Relaxed structures from a DFT study of these cases:
- a layer of atomic F on the Cu(111) surface; 5.9 F atoms/nm²
- subsurface interstitial F under the Cu(111) surface
- inward diffusion of F at the Cu(111) surface
- outward diffusion of F at the Cu(111) surface
- the transition state for diffusion of F into the Cu(111) surface

They can include metastable forms, forms that only their symmetry keeps from distorting, and reference structures, such as a clean host or a free molecule. Many lattices were held, and may come from another functional. Learned potentials proposed many of the starting structures, and made any amorphous part.

A slab (54 Cu and 3 F atoms), relaxed in rev-vdW-DF2 with the first 18 atoms held:
57
Lattice="7.6515 0 0 -3.8258 6.6264 0 0 0 23.9" pbc="T T F"
Cu 0 0 5.5
Cu 2.55 0 5.5
Cu 5.101 0 5.5
Cu -1.275 2.209 5.5
Cu 1.275 2.209 5.5
Cu 3.826 2.209 5.5
Cu -2.55 4.418 5.5
Cu 0 4.418 5.5
Cu 2.55 4.418 5.5
Cu 0 1.472 7.583
Cu 2.551 1.472 7.583
Cu 5.101 1.472 7.583
Cu -1.275 3.681 7.583
Cu 1.275 3.681 7.583
Cu 3.826 3.681 7.583
Cu -2.551 5.89 7.583
Cu 0 5.89 7.583
Cu 2.55 5.89 7.583
Cu 1.282 0.736 9.679
Cu 3.813 0.735 9.66
Cu 6.382 0.731 9.659
Cu 0.006 2.946 9.656
Cu 2.55 2.944 9.655
Cu 5.102 2.948 9.659
Cu 1.275 5.15 9.668
Cu -1.273 5.155 9.677
Cu 3.828 5.155 9.679
Cu -1.263 2.205 11.712
Cu 3.81 2.221 11.728
Cu 2.543 4.414 11.746
Cu 1.274 6.623 11.708
Cu 1.29 2.229 11.756
Cu 0.012 4.406 11.763
Cu 5.095 4.414 11.765
Cu -1.281 6.622 11.798
Cu 3.819 6.622 11.767
Cu 5.09 1.472 13.707
Cu 0.046 1.501 13.775
Cu -1.263 3.655 13.832
Cu 0.039 5.88 13.813
Cu 2.573 1.479 13.867
Cu 3.842 3.652 13.859
Cu -2.571 5.858 13.866
Cu 1.197 3.612 14.012
F 2.379 5.34 14.132
Cu 6.433 0.377 15.441
Cu 5.136 2.79 15.788
Cu -1.18 5.085 15.844
Cu 1.292 0.654 15.856
Cu 3.863 0.658 15.894
Cu 2.58 2.786 16
Cu -0.024 2.808 16.068
Cu 4.08 5.044 16.105
Cu 1.122 5.244 16.594
F 2.685 4.291 17.417
Cu 5.668 1.087 17.516
F -0.556 2.304 17.985

A slab (54 Cu and 3 F atoms), relaxed in rev-vdW-DF2 with the first 18 atoms held:
57
Lattice="7.6515 0 0 -3.8258 6.6264 0 0 0 23.9" pbc="T T F"
Cu 0 0 5.5
Cu 2.55 0 5.5
Cu 5.101 0 5.5
Cu -1.275 2.209 5.5
Cu 1.275 2.209 5.5
Cu 3.826 2.209 5.5
Cu -2.55 4.418 5.5
Cu 0 4.418 5.5
Cu 2.55 4.418 5.5
Cu 0 1.472 7.583
Cu 2.551 1.472 7.583
Cu 5.101 1.472 7.583
Cu -1.275 3.681 7.583
Cu 1.275 3.681 7.583
Cu 3.826 3.681 7.583
Cu -2.551 5.89 7.583
Cu 0 5.89 7.583
Cu 2.55 5.89 7.583
Cu 1.28 0.732 9.665
Cu 3.823 0.736 9.669
Cu 6.374 0.737 9.664
Cu -0.003 2.945 9.663
Cu 2.555 2.941 9.662
Cu 5.098 2.945 9.677
Cu 3.829 5.149 9.663
Cu -1.277 5.154 9.669
Cu 1.269 5.155 9.666
Cu 0.012 0.006 11.731
Cu 5.092 0.005 11.746
Cu 1.271 2.188 11.73
Cu -0.014 4.417 11.746
Cu 2.546 4.414 11.742
Cu 3.82 2.204 11.771
Cu 6.373 2.208 11.772
Cu 5.098 4.418 11.773
Cu -1.279 6.625 11.784
Cu 1.232 3.556 13.741
Cu 2.636 5.977 13.743
Cu 3.829 3.672 13.821
Cu -0.024 5.897 13.823
Cu -0.013 1.473 13.898
Cu 2.546 1.476 13.897
Cu 5.091 1.455 13.864
Cu -1.271 3.69 13.869
Cu -2.557 5.885 13.898
F 1.678 4.912 15.228
Cu 5.054 2.961 15.855
Cu 1.263 0.736 15.962
Cu 3.77 0.739 15.961
Cu 6.265 0.782 15.976
Cu 2.558 2.884 15.999
Cu -0.11 2.997 15.98
Cu -1.308 5.187 15.965
Cu 3.881 5.166 15.996
Cu 0.844 5.408 17.127
F 0.013 1.464 17.434
F 2.572 4.395 17.503

A slab (54 Cu and 3 F atoms), relaxed in rev-vdW-DF2 with the first 18 atoms held:
57
Lattice="7.6515 0 0 -3.8258 6.6264 0 0 0 23.9" pbc="T T F"
Cu 0 0 5.5
Cu 2.55 0 5.5
Cu 5.101 0 5.5
Cu -1.275 2.209 5.5
Cu 1.275 2.209 5.5
Cu 3.826 2.209 5.5
Cu -2.55 4.418 5.5
Cu 0 4.418 5.5
Cu 2.55 4.418 5.5
Cu 0 1.472 7.583
Cu 2.551 1.472 7.583
Cu 5.101 1.472 7.583
Cu -1.275 3.681 7.583
Cu 1.275 3.681 7.583
Cu 3.826 3.681 7.583
Cu -2.551 5.89 7.583
Cu 0 5.89 7.583
Cu 2.55 5.89 7.583
Cu 1.284 0.735 9.679
Cu 3.814 0.735 9.66
Cu 6.384 0.73 9.658
Cu 0.008 2.945 9.657
Cu 2.552 2.943 9.655
Cu 5.104 2.947 9.659
Cu 1.275 5.148 9.668
Cu -1.272 5.155 9.678
Cu 3.83 5.154 9.68
Cu -1.259 2.203 11.711
Cu 3.813 2.22 11.729
Cu 2.548 4.413 11.743
Cu 1.274 6.623 11.703
Cu 1.296 2.231 11.758
Cu 0.014 4.403 11.764
Cu 5.099 4.413 11.768
Cu -1.279 6.621 11.8
Cu 3.824 6.624 11.763
Cu 5.095 1.464 13.704
Cu 0.059 1.499 13.771
Cu -1.258 3.646 13.831
Cu 0.042 5.874 13.813
Cu 2.578 1.472 13.872
Cu 3.854 3.64 13.871
Cu -2.569 5.85 13.872
Cu 1.199 3.611 14.042
F 2.404 5.331 14.039
Cu 6.45 0.329 15.401
Cu 5.151 2.767 15.79
Cu -1.169 5.067 15.841
Cu 1.302 0.636 15.861
Cu 3.881 0.637 15.89
Cu 2.596 2.766 16.006
Cu -0.015 2.782 16.076
Cu 4.093 5.02 16.118
Cu 1.146 5.204 16.549
F 2.694 4.266 17.428
Cu 5.718 1.033 17.485
F -0.534 2.263 17.991

A slab (54 Cu and 3 F atoms), relaxed in rev-vdW-DF2 with the first 18 atoms held:
57
Lattice="7.6515 0 0 -3.8258 6.6264 0 0 0 23.9" pbc="T T F"
Cu 0 0 5.5
Cu 2.55 0 5.5
Cu 5.101 0 5.5
Cu -1.275 2.209 5.5
Cu 1.275 2.209 5.5
Cu 3.826 2.209 5.5
Cu -2.55 4.418 5.5
Cu 0 4.418 5.5
Cu 2.55 4.418 5.5
Cu 0 1.472 7.583
Cu 2.551 1.472 7.583
Cu 5.101 1.472 7.583
Cu -1.275 3.681 7.583
Cu 1.275 3.681 7.583
Cu 3.826 3.681 7.583
Cu -2.551 5.89 7.583
Cu 0 5.89 7.583
Cu 2.55 5.89 7.583
Cu 1.275 0.734 9.678
Cu 3.816 0.724 9.658
Cu 6.376 0.735 9.658
Cu -0.001 2.949 9.658
Cu 2.542 2.945 9.667
Cu 5.096 2.953 9.656
Cu -1.274 5.158 9.679
Cu 1.272 5.152 9.657
Cu 3.826 5.152 9.68
Cu -1.278 2.221 11.71
Cu 3.817 2.205 11.698
Cu 2.541 4.414 11.743
Cu 1.273 6.608 11.73
Cu 1.264 2.222 11.761
Cu 0.029 4.42 11.763
Cu 5.099 4.413 11.762
Cu -1.286 6.621 11.799
Cu 3.816 6.62 11.765
Cu 5.08 1.474 13.704
Cu -0.03 1.5 13.822
Cu 2.546 1.511 13.81
Cu -1.226 3.712 13.774
Cu -2.606 5.889 13.869
Cu 0.004 5.912 13.873
Cu 2.515 5.932 13.868
F 3.267 3.824 13.981
Cu 1.17 3.644 14.065
Cu 4.756 3.231 15.39
Cu 1.244 0.872 15.836
Cu 6.242 0.859 15.783
Cu 3.762 0.848 15.892
Cu -1.361 5.231 15.857
Cu 1.129 5.285 16.009
Cu -0.172 3.014 16.082
Cu 3.833 5.451 16.123
Cu 2.499 2.831 16.513
F 2.48 4.624 17.432
Cu 5.06 2.239 17.463
F -0.842 2.84 18.007

A slab (54 Cu and 3 F atoms), relaxed in rev-vdW-DF2 with the first 18 atoms held:
57
Lattice="7.6515 0 0 -3.8258 6.6264 0 0 0 23.9" pbc="T T F"
Cu 0 0 5.5
Cu 2.55 0 5.5
Cu 5.101 0 5.5
Cu -1.275 2.209 5.5
Cu 1.275 2.209 5.5
Cu 3.826 2.209 5.5
Cu -2.55 4.418 5.5
Cu 0 4.418 5.5
Cu 2.55 4.418 5.5
Cu 0 1.472 7.583
Cu 2.551 1.472 7.583
Cu 5.101 1.472 7.583
Cu -1.275 3.681 7.583
Cu 1.275 3.681 7.583
Cu 3.826 3.681 7.583
Cu -2.551 5.89 7.583
Cu 0 5.89 7.583
Cu 2.55 5.89 7.583
Cu 1.277 0.735 9.676
Cu 3.822 0.73 9.679
Cu 6.373 0.731 9.657
Cu 0.002 2.943 9.658
Cu 2.552 2.942 9.681
Cu 5.093 2.942 9.657
Cu -1.269 5.164 9.658
Cu 1.273 5.153 9.657
Cu 3.822 5.156 9.667
Cu 6.366 2.2 11.71
Cu -2.551 4.421 11.7
Cu 0.015 4.423 11.731
Cu 2.549 4.425 11.749
Cu 2.552 0.01 11.795
Cu 1.28 2.219 11.766
Cu 3.831 2.213 11.766
Cu 1.288 6.601 11.759
Cu 3.812 6.625 11.759
Cu -1.282 3.687 13.705
Cu 5.103 1.41 13.777
Cu -0.029 1.474 13.822
Cu -2.575 5.863 13.802
Cu 2.53 1.513 13.866
Cu 1.236 3.685 13.863
Cu -0.009 5.866 13.868
Cu 2.533 5.991 14.041
F 3.453 4.103 14.059
Cu 4.724 3.077 15.427
Cu 1.152 0.679 15.835
Cu -0.16 2.986 15.78
Cu 3.728 0.758 15.852
Cu -1.385 5.146 15.888
Cu 1.107 5.202 16.001
Cu 6.245 0.839 16.076
Cu 2.309 2.775 16.112
Cu 3.938 5.237 16.558
F 2.35 4.36 17.425
Cu -1.914 3.357 17.497
F 6.076 1.523 18

A slab (54 Cu and 3 F atoms), relaxed in rev-vdW-DF2 with the first 18 atoms held:
57
Lattice="7.6515 0 0 -3.8258 6.6264 0 0 0 23.9" pbc="T T F"
Cu 0 0 5.5
Cu 2.55 0 5.5
Cu 5.101 0 5.5
Cu -1.275 2.209 5.5
Cu 1.275 2.209 5.5
Cu 3.826 2.209 5.5
Cu -2.55 4.418 5.5
Cu 0 4.418 5.5
Cu 2.55 4.418 5.5
Cu 0 1.472 7.583
Cu 2.551 1.472 7.583
Cu 5.101 1.472 7.583
Cu -1.275 3.681 7.583
Cu 1.275 3.681 7.583
Cu 3.826 3.681 7.583
Cu -2.551 5.89 7.583
Cu 0 5.89 7.583
Cu 2.55 5.89 7.583
Cu 1.263 5.16 9.643
Cu 1.28 0.733 9.687
Cu 3.821 0.726 9.676
Cu 6.376 0.733 9.674
Cu 0.003 2.947 9.674
Cu 2.55 2.922 9.653
Cu 5.098 2.946 9.667
Cu -1.268 5.163 9.675
Cu 3.843 5.163 9.653
Cu 2.534 4.426 11.596
Cu -1.273 2.208 11.739
Cu 3.836 2.187 11.739
Cu -2.527 4.419 11.738
Cu 2.545 0.003 11.825
Cu 7.644 0.001 11.78
Cu 1.271 2.216 11.78
Cu 0.024 4.426 11.774
Cu 1.281 6.602 11.775
F 3.115 4.096 13.588
Cu 5.109 1.453 13.786
Cu -1.255 3.688 13.785
Cu -0.011 1.482 13.872
Cu 2.546 1.515 13.88
Cu -2.587 5.876 13.879
Cu -0.019 5.903 13.918
Cu 1.136 3.644 14.034
Cu 2.517 6.034 14.038
Cu 4.352 3.376 14.989
Cu 1.265 0.743 15.879
Cu 3.805 0.895 15.902
Cu -1.421 5.095 15.902
Cu 6.316 0.805 16.008
Cu -0.092 2.966 16.001
Cu 1.073 5.271 16.043
Cu 2.411 2.867 16.377
Cu 3.83 5.312 16.381
Cu 5.143 2.927 17.043
F 2.285 4.574 17.548
F -0.965 2.021 17.801

A slab (54 Cu and 3 F atoms), relaxed in rev-vdW-DF2 with the first 18 atoms held:
57
Lattice="7.6515 0 0 -3.8258 6.6264 0 0 0 23.9" pbc="T T F"
Cu 0 0 5.5
Cu 2.55 0 5.5
Cu 5.101 0 5.5
Cu -1.275 2.209 5.5
Cu 1.275 2.209 5.5
Cu 3.826 2.209 5.5
Cu -2.55 4.418 5.5
Cu 0 4.418 5.5
Cu 2.55 4.418 5.5
Cu 0 1.472 7.583
Cu 2.551 1.472 7.583
Cu 5.101 1.472 7.583
Cu -1.275 3.681 7.583
Cu 1.275 3.681 7.583
Cu 3.826 3.681 7.583
Cu -2.551 5.89 7.583
Cu 0 5.89 7.583
Cu 2.55 5.89 7.583
Cu 1.278 0.732 9.677
Cu 3.823 0.729 9.679
Cu 6.374 0.729 9.656
Cu 0.002 2.941 9.659
Cu 2.552 2.939 9.679
Cu 5.093 2.939 9.659
Cu -1.269 5.162 9.661
Cu 1.275 5.152 9.656
Cu 3.823 5.153 9.668
Cu 6.369 2.195 11.712
Cu -2.55 4.416 11.706
Cu 0.02 4.42 11.73
Cu 2.554 4.42 11.748
Cu 2.554 0.003 11.798
Cu 1.279 2.212 11.765
Cu 3.828 2.213 11.768
Cu 1.287 6.598 11.754
Cu 3.814 6.618 11.761
Cu -1.269 3.683 13.707
Cu 5.107 1.409 13.774
Cu -0.024 1.467 13.832
Cu -2.573 5.855 13.81
Cu 2.536 1.5 13.869
Cu 1.246 3.673 13.86
Cu -0.005 5.86 13.868
Cu 2.532 5.983 14.009
F 3.454 4.108 14.136
Cu 4.761 3.059 15.444
Cu 1.164 0.671 15.845
Cu -0.155 2.983 15.786
Cu 3.745 0.75 15.857
Cu -1.361 5.151 15.896
Cu 1.125 5.196 16
Cu 6.269 0.814 16.068
Cu 2.322 2.767 16.1
Cu 3.988 5.218 16.614
F 2.369 4.346 17.421
Cu -1.893 3.373 17.519
F 6.123 1.533 17.986
